Computed values

crystal	space group	system	method	remark	result
interstitially incorporated H close to where the Al2O3 film meets the 4H-SiC(0001) substrate	-	2.0 Å into the amorphous Al2O3 from interface 1, the Si face, (0001), of 4H-SiC against Al2O3, bonded to 1 O at charge +1, bonded to 2 Al at charge -1, Fermi level at the VBM of 4H-SiC, against H2 molecules	HSE06 hybrid DFT	one site in one model; not checked against measurements	E_f (q = +1) -1.38 eV; E_f (q = -1) 3.44 eV
SiO2	P3121	α-quartz structure, in hydrostatic tension	r2SCAN meta-GGA	the structure may change to another form before the highest stress	length of the most stretched Si–O bond at 4% mean linear strain 1.622 Å; length of the most stretched Si–O bond at 4.2% mean linear strain 1.625 Å; length of the most stretched Si–O bond at 4.5% mean linear strain 1.628 Å; length of the most stretched Si–O bond at 5% mean linear strain 1.634 Å; length of the most stretched Si–O bond at 6% mean linear strain 1.646 Å; length of the most stretched Si–O bond at 8% mean linear strain 1.671 Å
HOPHO2⁻ formation by electron attachment to gas-phase H3PO3 with loss of a neutral hydrogen atom	-	parent molecule: phosphonic acid	ωB97M-V//ωB97X-D3(BJ)	not checked against measurements	0 K thermochemical limit for the reaction 0.67 eV
amorphous InGaZnO4 of low density (5.24 g/cm³)	-	random O atom, defect-free	r²SCAN with half a core hole	such values missed their lab check; a learned potential made the glass	centroid of the O K-edge X-ray absorption spectrum from 528 to 548 eV, broadened by 1 eV, aligned to the experimental peak of ZnO and averaged over the 3 O sites coordinated by 2 Ga and 1 Zn 539.21 eV; centroid of the O K-edge X-ray absorption spectrum from 528 to 548 eV, broadened by 1 eV, aligned to the experimental peak of ZnO and averaged over the 3 O sites coordinated by 2 In and 2 Zn 538.68 eV; centroid of the O K-edge X-ray absorption spectrum from 528 to 548 eV, broadened by 1 eV, aligned to the experimental peak of ZnO and averaged over the 3 O sites coordinated by 1 In and 2 Ga 538.85 eV; O K-edge XAS centroid (528–548 eV, 1 eV broadening, calibrated to the measured ZnO peak, averaged over the 8 O sites bonded to 1 In, 1 Ga and 1 Zn) 538.74 eV
pristine (0001) facet of alpha-Al2O3	-	band of the Hf-Cl stretch of Cl bonded to Hf (one mode per cell) at the reacting site after the step HfCl4 → HfCl3* + Cl*, 1.4 nm² cell	r²SCAN+rVV10	the product may have lower forms	mean bond distance of the stretching bonds 2.319 Å; axial component of the bond's Cartesian interatomic force constant 14.4 eV/Å²
amorphous In-Ga-Zn oxide (In:Ga:Zn = 2:3:1)	-	Zn atom (neighbours O at 1.94, 1.94 and 1.98 Å; H at 1.62 Å; nearest metal Zn at 2.88 Å; 1.62 Å from the defect) at interstitial H (charge -1; as H on metal; nearest metals Zn at 1.6 Å, Ga at 1.9 Å, Zn at 2.3 Å, Ga at 2.8 Å and Ga at 3.0 Å)	LAK ΔSCF on r²SCAN geometries	not checked against measurements; a learned potential made the glass; usually not the lowest form at this charge; without the cell's charged background, about 0.2 eV higher per unit of positive charge	zinc 2p core-level binding energy minus its mean value in the film without defects -0.13 eV
amorphous Si28B24N54C8H10 cell representing SiBCN with 8 at.% H	-	one He atom, at one cell's bottleneck, in a ring of 3 Si, 4 B, 1 C and 6 N atoms, centred 1.46 Å from the nearest atom of the undisturbed glass, closest contact He to H 1.74 Å	transition-state theory on r²SCAN+rVV10	not checked against measurements; the glass is a bond-switching model; uncertain by an order of magnitude or more; a real film may be far more permeable	log10 of that cell's dilute-gas permeability in mol/(m s Pa) at 25 °C -21.2; log10 of that cell's dilute-gas permeability in mol/(m s Pa) at 200 °C -18.2; log10 of that cell's dilute-gas permeability in mol/(m s Pa) at 400 °C -16.7
diamond cubic Si	Fd-3m	S on Si's site next to interstitial O, charge 0, atom: S with 3 Si at 2.20 to 2.65 Å and 1 O at 2.65 Å, part of the defect	HSE06 ΔSCF on r²SCAN geometries	such values missed their lab check, which had only other elements; one k-point can split like atoms by about 0.3 eV; less sure, as charge may have moved towards the hole	ΔEB(S 2p) relative to S_Si (q = 0) -0.87 eV
an extra Ru atom in amorphous HfO2	-	charge +2, mean over cells	r2SCAN meta-GGA	a learned potential made the glass	Bader charge of Ru at the start of migration 1.09 e; total magnetic moment in the initial state of migration 0 Bohr magnetons; shortest interatomic distance to Ru in the initial state of migration 2.04 Å; host strain energy at the start of the migration path 2.61 eV
zincblende Si0.5Ge0.5	-	technetium substitutional on silicon (TcSi), an ordered alloy, net spin 1 μB at charge 0 and 0 μB at charge -1	HISS	-	ΔQ (0/-1) 0.82 amu^½ Å; largest single-atom relaxation between charge states 0 and -1 0.04 Å
amorphous phase of In-Ga-Zn-O with 4:2:3 cation stoichiometry	-	O atom (bonded to 1 In and 1 Ga at 1.79 to 2.01 Å), defect-free, quenched sample 4	LAK on r²SCAN geometries	such values missed their lab check; a learned potential made the glass; the sign means little, as η is near 1	C_Q(¹⁷O) -4.69 MHz
MoCl5* + B* → MoCl4* + BCl* on Mo(110) predosed to 23.2 B per nm²	-	1.12 nm² cell	r²SCAN+rVV10//rev-vdW-DF2	the same calculation in rev-vdW-DF2 missed its lab check on clean surfaces' barriers; the barrier may be too low, as DFT didn't follow the whole path; DFT didn't follow the whole path	transition-state energy relative to the separately adsorbed reactants 0.39 eV
elementary step Ir(CH2CHCH2)3* + O* → Ir(CH2CHCH2)2(CH2CHCH)* + OH* on Ir(211)	-	-	harmonic transition-state theory on rev-vdW-DF2	this method missed its lab check on barriers	base-10 logarithm of the per-site forward rate constant in s⁻¹ at 200 °C and unit coverages -7.4; base-10 logarithm of the per-site forward rate constant in s⁻¹ at 300 °C and unit coverages -3.9; base-10 logarithm of the per-site forward rate constant in s⁻¹ at 400 °C and unit coverages -1.5; lg(k_rev/s⁻¹) at 300 °C, site-normalised, unit coverages -8.8
the gas-phase ion-pair formation e⁻ + PbF4 → PbF3⁺ + F⁻ + e⁻	-	-	ωB97M-V//ωB97X-D3(BJ)	not checked against measurements	0 K thermochemical limit for the reaction 10.60 eV
single Rh adatom at an A-type step on Rh(111) with 50% Ni in the edge row, at every other site	-	-	transition-state theory on RPBE with PBEsol's prefactor	the same calculation in r2SCAN+rVV10 missed its lab check on barriers; the slab's magnetism may be an artefact; the added element's arrangement is assumed; only a scale, as the barrier is under 3 kT	intralayer hop rate per path on the terrace, 400 °C 1.7e+11 s⁻¹
gas-phase ion-pair formation e⁻ + Ir(chd) → Ir⁻ + chd⁺ + e⁻	-	chd: 1,3-cyclohexadiene	r²SCAN-D4//ωB97X-D3(BJ)	not checked against measurements	0 K thermochemical limit for the reaction 8.78 eV
Si4O5N2 in the amorphous state	-	reaction Si-N + NH3 → Si-NH2 + H-N of one molecule with one Si-N bond, at one 1.76 Å bond picked as typical, with the attacked Si bonded to 3 O and 1 N, and the leaving N to 3 Si at angles of 111° and 119° to the bond, with the molecule beside it, before it reacts	r²SCAN+rVV10	a learned potential made the glass	partial charge of the attacked silicon from Bader analysis 3.22 e; partial charge (Bader) on the leaving N -2.31 e; Bader effective charge of the N atom originating from the molecule -1.19 e; Bader charge of the transferred hydrogen 0.42 e
SiH2F2* → SiH2F* + F* on the Si-terminated (10-11) surface of hexagonal MoSi2	-	-	harmonic transition-state theory on rev-vdW-DF2	this method missed its lab check on barriers; the surface itself rearranges; a pose with a barely broken bond is lower	lg(k_rev/s⁻¹) at 300 °C, site-normalised, unit coverages 2.8
NH2/NH-terminated β-Si3N4(0001) with 6.0 NH2 nm⁻² and 6.0 NH nm⁻²	-	O atom (in C8H10O2Ru; bonded to C; one of 2 alike) of the adsorbed product of the step Ru(dmbd)(CO)3 → Ru(dmbd)(CO)2* + CO (dmbd = 2,3-dimethylbutadiene), coverage 0.67 per nm²	r²SCAN+rVV10	the product may have lower forms	interatomic distance between bonded O and C atoms 1.16 Å; z − z(top heavy atom of the adsorbate-free surface) 2.2 Å
Ia-3 phase of In2O3 in which gallium substitutes for 6.25% of the indium atoms (1.9×10²¹ dopants per cm³)	-	periodic array of neutral dopants, site beside 6 O, at the undoped r2SCAN lattice, site symmetry -3, no spin-orbit coupling	r2SCAN meta-GGA	not checked against measurements; another form is close in energy, and other methods may prefer it	no. of free carriers per dopant (host conduction or valence band) 0.00
anatase TiO2 supercell of 8 formula units with 1 La and 1 Ta substituting for Ti	-	lowest arrangement found, stress-free, space group P1, the ideal anatase cell's axes a ≤ b, single domain at 0 K and fixed strain	r²SCAN+rVV10 with PBEsol's Born charges and ε∞	this method missed its lab check; the cell is polar, so this may be a frozen ferroelectric's response	dielectric constant along a between fields of ±1 MV/cm 44.8; ΔPa at E = 1 MV/cm (stiffer polarity) 3.73 μC cm⁻²; dielectric energy density under 1 MV/cm applied in the less polarizable sense along a 1.85 J/cm³; induced polarization along the a axis at 1 MV/cm for the softer field polarity 4.03 μC cm⁻²; ESD at 1 MV/cm along a (softer bias polarity) 2.05 J/cm³
amorphous Ga2O3	-	Ga atom (neighbours O at 1.83, 1.86, 1.86 and 1.87 Å; nearest metal Ga at 3.05 Å; 4.07 Å from the defect) at an O vacancy (charge +1; the missing O was bonded to 3 Ga; nearest metals Ga at 1.7 Å, Ga at 1.9 Å, Ga at 2.4 Å, Ga at 3.3 Å and Ga at 3.6 Å)	HSE06 on r²SCAN geometries	not checked against measurements; a learned potential made the glass; this method's Ga and In couplings were 30 to 70% too small in two measured radicals; the isotropic part lacks core polarization; this form is never the stable one in HSE06	isotropic hyperfine parameter for ⁶⁹Ga 82.3 MHz; ⁶⁹Ga hyperfine tensor principal component with the smallest absolute value 79.4 MHz; ⁶⁹Ga hyperfine principal value (intermediate in magnitude) 79.6 MHz; gallium-69 principal hyperfine parameter A of largest magnitude 87.8 MHz
amorphous phase of In-Ga-Zn-O with 1:3:2 cation stoichiometry	-	O atom (bonded to 2 In and 2 Zn; 3.45 Å from the defect) at interstitial H (charge -1; as H on metal; nearest metals Ga at 1.5 Å, Zn at 2.5 Å, In at 2.5 Å, Ga at 3.0 Å and Zn at 3.4 Å)	HSE06 on r²SCAN geometries	such values missed their lab check; a learned potential made the glass; usually not the lowest form at this charge; the sign means little, as η is near 1	C_Q(¹⁷O) -2.25 MHz
Σ21 (4-21)[11-2] symmetric tilt grain boundary in rock-salt HfN	-	-	LAK + Landauer transport	the same calculation in r2SCAN missed its lab check on pure metals' clean boundaries	resistance-area product 1.71 fΩ m²; ⟨R⟩, average electron reflection probability 65.9 %; Landauer–Büttiker conductance per unit area 0.3860 ×10¹⁵ S/m²